Computed values

According to r2SCAN meta-GGA, orthorhombic BaMgN12 (F222) (remark: doubtful: the cell and its end members may not have kept one structure) has an energy of mixing from BaN6 and MgN6 in the Fddd structure of 38.59 meV/atom.